Compound	Symmetry	System	Method	Remark	Result
thortveitite-type In<sub>2</sub>O<sub>7</sub>Si<sub>2</sub>	-	+1.2% uniaxial strain along [100]	PBE+D3	doubtful	hole mass (harmonic mean over directions) 3.108 m_e
vacancy-ordered double perovskite Cs<sub>2</sub>I<sub>6</sub>Zr	-	-	PBEsol	doubtful	hole mass (harmonic mean over directions) 0.790 m_e
W3MoS6Se2	Imm2	-	LDA	-	hole mass (harmonic mean over directions) 0.715 m_e
Ba<sub>2</sub>O<sub>9</sub>SrTi<sub>3</sub>	Cmmm, orthorhombic	-1.2% uniaxial strain along [100]	PBEsol	doubtful	hole mass (harmonic mean over directions) 1.132 m_e
LaNaO<sub>6</sub>Zr<sub>2</sub>	P4/mmm, tetragonal	on the lattice of NaLaTi2O6	PBEsol	doubtful	hole mass (harmonic mean over directions) 0.646 m_e
B1 MgO	-	-	TPSS	-	hole mass (harmonic mean over directions) 0.874 m_e
Al<sub>5</sub>InO<sub>12</sub>W	P1, triclinic	+1% biaxial strain in the (001) plane	PBEsol	-	hole mass (harmonic mean over directions) 2.967 m_e
beta-N<sub>4</sub>Si<sub>3</sub>	-	+2.25% biaxial strain in the (0001) plane	GFN1-xTB (tight binding)	-	hole mass (harmonic mean over directions) 1.854 m_e; energy relative to the unstrained cell 14.30 meV/atom; mean in-plane stress, positive in tension 8.780 GPa
InS	I4/mcm	on the lattice of InSe	PBEsol	doubtful: the gap is so narrow that the bands may be inverted	hole mass (harmonic mean over directions) 0.523 m_e
O<sub>8</sub>Ti<sub>3</sub>Zr	P2, monoclinic	-	PBEsol+U	-	hole mass (harmonic mean over directions) 2.099 m_e
GeO<sub>4</sub>Zr	P-4m2, tetragonal	-	PBE	doubtful	hole mass (harmonic mean over directions) 1.616 m_e
Al<sub>2</sub>SSe	-	ultrathin sheet, -1% biaxial strain in its plane	PBEsol	-	hole mass (harmonic mean over directions) 2.493 m_e